Calculations on the reaction Si-O + H2S → Si-SH + H-O of one molecule with one Si-O bond in carbon-doped oxide (SiCOH) with one CH3 per Si (amorphous Si22C22O33H66 model) (TS, one typical site with d(Si–O) = 1.63 Å and ∠Si–O–Si = 133° before reaction, attacked Si bound to 3 O + 1 C, leaving O to 2 Si) with r2SCAN+rVV10 (remark: the glass is a bond-switching model) yield a net atomic charge on the attacked Si (Bader) of 3.01 e, a Bader charge on the leaving O atom of -1.53 e, a Bader charge of the sulfur from the molecule of -0.56 e and a Bader charge of the transferred hydrogen of 0.64 e.

Calculations on a nearest-neighbor N_P–S_P pair in indium(III) phosphide (charge state +1, Cs symmetry) with r2SCAN yield a ⟨d(N–In)⟩ (defect N, 4 neighbors, 64-site cell, 1 k-point) of 2.257 Å and a total spin moment m_spin of 0 Bohr magnetons.

Calculations on an O atom (bonded to 1 Si at 1.60 Å and 1 Hf at 2.06 Å with an angle of 103°; 2.6 Å from the defect's centre; 0.9 Å into the amorphous SiO2 from the interface) at interstitial H (charge -1; 1.1 Å into the orthorhombic HfO2 from the interface) in a stack of orthorhombic HfO2(100) slab supported on non-crystalline SiO2 with HSE06 ΔSCF (remark: atoms' shifts narrowly missed their lab check; one small model of the interface) yield an O 1s binding energy shift with respect to the same atom without the defect of -0.27 eV.

With transition-state theory with Eckart tunneling on PW6B95-D3(BJ)//ωB97X-D3(BJ), we obtain for the gas-phase ligand exchange SiCl3CH2CH3 + Zn(C2H5)2 → SiCl2(CH2CH3)2 + Zn(C2H5)Cl (remark: not checked against measurements) a log₁₀ of the rate coefficient in cm³ molecule⁻¹ s⁻¹ at 100 °C in the high-pressure limit of -28.4, a log₁₀ of the rate coefficient in cm³ molecule⁻¹ s⁻¹ at 200 °C in the high-pressure limit of -25.9, a log₁₀ of the rate coefficient in cm³ molecule⁻¹ s⁻¹ at 300 °C in the high-pressure limit of -24.2 and a log₁₀ of the rate coefficient in cm³ molecule⁻¹ s⁻¹ at 400 °C in the high-pressure limit of -23.0.

With LAK on r2SCAN geometries, we obtain for an O atom (bonded to 4 In; 3.03 Å from the defect) at an O vacancy with one H 2.7 Å away (charge -1; as H on metal; the missing O was bonded to 3 In; the metals nearest to the vacant site are Ga at 1.6 Å, In at 2.1 Å, In at 2.1 Å, In at 2.2 Å and In at 3.9 Å) in amorphous phase of In-Ga-Zn-O with 10:1:1 cation stoichiometry (remark: such values missed their lab check; a learned potential made the glass; it may ionize in a larger cell; metals trap two of the electrons, and in HSE06 such forms are almost never as stable as charge +1) a ¹⁷O quadrupole coupling constant (C_Q) of 2.65 MHz.

Calculations on Al at the Ir(111)/β-Si3N4(0001) coincidence interface (one solute per 1.60 nm² of interface, lattice-matched at 25:3 surface cells with a 30° twist, mismatch strain of 3.2% and 3.2% taken up by Si3N4) with RPBE (remark: the same calculation in r2SCAN missed its lab check; an idealized interface, with no sites tried inside the Si3N4; the fracture surfaces are metastable; includes a transfer of charge that parted faces wouldn't have) yield a solute-induced change in the work of separation per solute atom in the Rice-Wang model, solute on the Si3N4 side after fracture (negative = embrittling) of 1.27 eV.

With r2SCAN+rVV10//rev-vdW-DF2, we obtain for the reaction Ru(acac)3* → Ru(acac)2* + acac* on Al-terminated RuAl(100) precovered with 11.2 H per nm² (1.61 nm² cell, acac: acetylacetonate) (remark: the same calculation in rev-vdW-DF2 missed its lab check on clean surfaces' barriers; any barrier to entering the layer is left out) an Ea,app (from the gas-phase reactant) of -4.30 eV.

Calculations on the O_i defect in hafnia (space group Pca21, #29) (overall spin moment 1 μB when the defect charge is +1, 0 μB when it is 0) with HSE06 + one-dimensional multiphonon theory (remark: one charge is never the lowest (negative U); the carrier changes its orbital on the way; from an extrapolated curve; such values missed their lab check badly, and real capture can be far faster) yield a hole trapping cross-section at 300 K, direct multiphonon mechanism, trap charge 0 before capture of 3.4e-16 cm², a hole trapping cross-section at 150 K, direct multiphonon mechanism, trap charge 0 before capture of 4.2e-16 cm², a hole trapping cross-section at 450 K, direct multiphonon mechanism, trap charge 0 before capture of 2.9e-16 cm², a direct multiphonon rate coefficient for hole capture at T = 300 K into the defect with initial charge q = 0 of 2.1e-09 cm³/s and an Ea of the hole-capture cross-section σp(T) around 300 K (initial charge state q = 0) of -0.01 eV.

With PBEsol ΔSCF on r2SCAN geometries, we obtain for a nearest-neighbor Y_Zr–Vac_O pair in monoclinic zirconium dioxide (charge -1, on the O site with 3 Zr at 2.05 to 2.16 Å, atom: O with 2 Zr at 2.00 to 2.11 Å and 1 Y at 2.16 Å, 2.2 Å from the defect) (remark: such values missed their lab check) an O 1s XPS chemical shift vs. the equivalent site in the defect-free crystal of -0.36 eV and an O 1s BE shift referenced to the mean over O sites in the pristine host of -0.58 eV.

Calculations on a surface Mg atom (bonded to 4 O, and to F of the adsorbate; level with the adsorbate-free surface's top heavy atom; one of 3 alike) beside reacted XeF2 (split into Xe (with no bond to the surface) and 2 × F (on Mg)) on bare MgO(100) (coverage 0.71 per nm²) with PBEsol ΔSCF on r2SCAN+rVV10 geometries (remark: its lab check passed, but had no case like this; other products may be lower) yield a XPS chemical shift of Mg 2p3/2 from the substrate component of 1.09 eV.

With DLPNO-CCSD(T)/CBS//B3LYP-D4 plus ωB97M-V/SMD solvation, we obtain for the oxidation of the Si–Si bond in the silicon cluster model Si(SiH3)F2-SiH3 by HO2⁻ in aqueous solution (1 extra explicit H2O, 1 M etchant, multistep oxidation) (remark: this method missed its lab check; with so few waters the separated reactants lie too high, so the etchant seems too reactive) a free energy of the pre-reaction complex with respect to the isolated reactants at 25 °C of 24.6 kJ mol⁻¹, a free energy of intermediate 1 (adduct) at 25 °C with respect to the separated reactants of 13.3 kJ mol⁻¹, a free energy of the second transition state with respect to the isolated reactants, Si–O bond making and Si–O bond breaking, 25 °C of 18.0 kJ mol⁻¹, a free energy of the second intermediate with respect to the isolated reactants, bond unbroken, 25 °C of 0.4 kJ mol⁻¹, a Gibbs energy of the third transition state relative to the separated reactants (Si-O forms and Si-O breaks, 25 °C) of 8.6 kJ/mol and a Gibbs energy of the third reaction intermediate (adduct) minus the summed Gibbs energies of the individual reactants at 25 °C of -54.6 kJ mol⁻¹.

Calculations on Ge(111), with one H on each top Ge atom, after replacing 2.4 H per nm² by F (1.25 nm² cell) with r2SCAN+rVV10 yield a mean Bader charge before modification of surface Ge bonded to 1 F of the added atoms of 0.31 e, a post-modification mean Bader charge of surface Ge bound to 1 added F of 0.66 e, an average backbond length to Ge before the modification for surface Ge bound to 1 of the added F (intact backbonds only) of 2.438 Å and a mean d(Ge–Ge) of intact back bonds, post-modification, surface Ge with 1 added F of 2.439 Å.

Calculations on the Si_i defect in ordered In0.25Al0.75P (space group P-43m, #215) (atomically ordered alloy) with r2SCAN (remark: the guest may have taken a host atom's site) yield a d_min(Si–P), q = +4 of 2.26 Å and a d_min(Si–P), q = 0 of 2.27 Å.

With binary-encounter-Bethe (BEB) theory on Hartree-Fock orbitals with an ωB97M-V threshold, we obtain for gaseous Zn(OSiH3) (name: (siloxo)zinc) (remark: this method missed its lab check) a peak value of the total electron ionisation cross-section Q_ion of 8.23 Å².

With r2SCAN, we obtain for the Sc_Si defect in titanium disilicide (space group Fddd, #70) a partial charge on scandium from Bader analysis of 1.30 e, a magnetic moment on the Sc atom of 0 Bohr magnetons, a relaxation volume of 11.2 Å^3, a d_min(Sc-Si) of 2.66 Å and a d_min(Sc-Ti) of 2.69 Å.

With r2SCAN on r2SCAN+rVV10 geometries, we obtain for an S atom (bonded to O of the surface; accepting 2 H bonds from O) of adsorbed atomic S on α-cristobalite SiO2(101) with 2.4 OSiMe3 and 2.4 OH per nm² (coverage 0.61 per nm²) (remark: one of several forms of this termination; at best metastable, as a reacted form is lower) a S Bader charge (ground state) of -0.13 e.

Calculations on vanadium (V, which isn't a vacancy) on C's site in C (space group Fd-3m) (charge 0, spin 1/2, about D2d symmetry, nucleus: V with 12 C at 1.81 to 2.58 Å, part of the defect and with the most spin) with DD-PBE0 on HSE06 geometries yield an integrated spin magnetization in the atom's Voronoi volume of 0.892 electrons.

With ωB97M-V/SMD//B3LYP-D4, we obtain for the fourth transition state in the aqueous cleavage of the Si-N bond of Si(CH2SiH3)(OH)2-NHSiH3 (a cluster model of SiCN) by F⁻ with NH4⁺ (3 further explicit waters, etchant at 1 mol/L, its parts already together, associative path; at this point: Si-N breaks) a Si–N(leaving group) Wiberg bond index of 0.21, an IAO charge on the central Si atom of 1.78 e and a partial charge on the leaving nitrogen from intrinsic atomic orbital analysis of -0.96 e.

With r2SCAN, we obtain for an O atom (bonded to 1 In and 3 Zn; 3.36 Å from the defect) at an O vacancy (charge +2; the missing O was bonded to 3 In and 1 Zn; nearest metals In at 2.3 Å, In at 2.3 Å, In at 2.4 Å, Zn at 2.8 Å and Zn at 3.3 Å) in amorphous phase of In-Ga-Zn-O with 2:1:3 cation stoichiometry (remark: not checked against measurements; a learned potential made the glass; without the cell's charged background, about 0.2 eV higher per unit of positive charge; with the core hole its sign may differ) an initial-state O 1s binding energy relative to the average for oxygen in the defect-free film of 0.03 eV and an initial-state O 1s core-level shift (CLS) from the same atom's binding energy in the pristine structure of 0.10 eV.

Calculations on I on Sb's site in Al2SbAs (space group P-4m2) (an ordered alloy) with DD-RSH-CAM (remark: a further charge may be stable) yield a q_max (stable charge states) of 2 e and a lower limit of the stable charge states of 0.00 e.

With rev-vdW-DF2, we obtain for AlCl3* → AlCl2* + Cl*, Al/Ni-terminated NiAl(110), 1.2 iPr-dad nm⁻² precoverage (1.64 nm² cell, iPr-dad: 1,4-diisopropyl-1,4-diazabutadiene) an Al-Cl separation at the saddle point for the dissociating bond of 3.14 Å, a magnitude of the TS imaginary frequency with the slab atoms held fixed of 62 cm⁻¹, a net atomic Bader charges summed over the adsorbate in the transition state of -0.55 e and an E_ZPE(TS) − E_ZPE(IS) of -0.02 eV.

Calculations on gaseous ScCl (name: scandium monochloride) with binary-encounter-Bethe (BEB) theory on G0W0 levels//ωB97X-D3(BJ) (remark: not checked against measurements; a ground state's spin is unsure; spin-contaminated) yield a total ionization cross section at an incident electron energy of 8 eV of 0.504 Å², a total ionization cross section at an incident electron energy of 10 eV of 1.18 Å², a total ionization cross section at an incident electron energy of 12 eV of 1.87 Å², a total ionization cross section at an incident electron energy of 15 eV of 3.45 Å², a total ionization cross section at an incident electron energy of 20 eV of 5.40 Å² and a total ionization cross section at an incident electron energy of 30 eV of 7.48 Å².

Calculations on the reaction Ge-O + CH3OH → Ge-OCH3 + H-O of one molecule with one Ge-O bond in glassy GeO2 (on average for 3 bonds taken as representative) with PBE0-D3(BJ) on r2SCAN+rVV10 geometries (remark: barely checked against measurements; a learned potential made the glass; probably about 0.2 eV too low, to judge by coupled cluster on molecules; at some sites the attacked bond doesn't fully break; at some sites a higher saddle may lie on the way; at some sites it includes the molecule's move from another atom, where it may react more easily) yield a barrier to reaction from the molecule's energetically most favourable state beside the bond of 1.34 eV.

With rev-vdW-DF2, we obtain for the band of the C-C stretch of CH3 bonded to C (2 modes per cell) at the reacting site after the step ZnEt2 → ZnEt* + Et* on adsorbate-free Mo(110) (A_cell = 1.1 nm²) (remark: not checked against measurements; the product may have lower forms) an infrared intensity per cell for polarization perpendicular to the surface of 1.0 km/mol.